Simulation summary

With r²SCAN with semicore states, we obtain for an In atom (bonded to 6 O at 2.13 to 2.42 Å) in InGaZnO4 (amorphous, quench rate = 3 K/ps) (defect-free, melt-quenched sample 7) (remark: such values missed their lab check, which had only other elements; a learned potential made the glass) a ¹¹⁵In C_Q of 207 MHz.